With r2SCAN+D3(BJ)-ATM+SOC, we obtain for the point defect Pt$_{Y}^{0}$ in YPtAg$_2$ (space group #139) (36-atom cell, from the pure elements) (remark: doubtful: it includes the strain energy of another functional's geometry) a formation enthalpy of 3.14 eV.

Calculations on the point defect V$_{Sb}^{0}$ (8-fold site) in Zr$_3$Pt$_4$Sb$_4$ (space group #121) (33-atom cell, from the pure elements) with optB88-vdW (remark: doubtful: it includes the strain energy of another functional's geometry) yield a formation enthalpy of 4.20 eV.

With r2SCAN, we obtain for the point defect V$_{Te}^{0}$ in a sheet of SnTeS$_4$ (36-atom cell, from the pure elements) a formation enthalpy of 3.03 eV.

With vdW-DF2, we obtain for the point defect Br$_{i}^{0}$ in SrClBr (space group #129) (24-atom cell, from the pure elements) (remark: doubtful: it includes the strain energy of another functional's geometry) a formation enthalpy of 0.88 eV.

With HSE06, we obtain for a neutral Ga-on-P antisite (site 3 of 3) in Ga6NP3As2 (space group Pm) (24-atom cell, from the pure elements) (remark: doubtful) a formation enthalpy of 2.57 eV.

With r2SCAN+rVV10, we obtain for the point defect V$_{Br}^{0}$ (1-fold site) in NbOBr$_3$ (space group #113) (40-atom cell, from the pure elements) (remark: doubtful: it includes the strain energy of another functional's geometry) a formation enthalpy of 2.33 eV.

Calculations on the point defect V$_{N}^{0}$ (next to 3 Sc and 3 Y) in YSc$_2$AlN$_4$ (space group #166) (32-atom cell, from the pure elements) with PBEsol yield a formation enthalpy of 3.68 eV.

With PBEsol, we obtain for a neutral In vacancy (site 4 of 5) in In5AlAs2Sb4 (space group Pm) (24-atom cell, from the pure elements) (remark: doubtful) a formation enthalpy of 2.78 eV.

With LDA, we obtain for the point defect V$_{Te}^{0}$ (site 2 of 4) in ordered Sn$_{0.4}$Ge$_{0.6}$Se$_{0.2}$Te$_{0.8}$ (space group #8) (30-atom cell, from the pure elements) (remark: doubtful: it includes the strain energy of another functional's geometry) a formation enthalpy of 2.74 eV.

With MACE-MPA-0+D3(BJ) (machine-learned potential), we obtain for a neutral Al-on-As antisite (site 1 of 2) in In2Al3As4Sb (space group I-4m2) (30-atom cell, from the pure elements) a formation enthalpy of 2.05 eV.

With HSE06, we obtain for the point defect In$_{Cu}^{0}$ in CaCuIn$_4$ (space group #11) (24-atom cell, from the pure elements) (remark: doubtful: it includes the strain energy of another functional's geometry) a formation enthalpy of 1.38 eV.

With HSE06, we obtain for a neutral Sb-on-Ge antisite in Ti5Ge2Sb (space group I4/mcm) (32-atom cell, from the pure elements) (remark: doubtful: it includes the strain energy of another functional's geometry) a formation enthalpy of 0.50 eV.